First-principles data

Task: estimate the r²SCAN+D3(BJ) result for a silicon-for-germanium substitution in beta-MoGe2 (1 out of 18).
Answer: ΔE_sub -0.45 eV